Calculated properties

compound; symmetry; case; method; remark; result
CsCl-type CoAl; -; (110) slab, film 12.0 angstroms in thickness; GGA-PBEsol; -; surface energy 2.40 J/m2
SiSSe; P3m1, trigonal; freestanding sheet, layer count 1; PBE+D3(BJ); doubtful; electron affinity 5.26 eV